Simulation summary

Crystal	Space group	System	Theory	Cell volume per atom [A^3/atom]
tetragonal CoPt2NiAl4	I4mm	+1% equibiaxial strain in (001)	DFT-PBEsol	13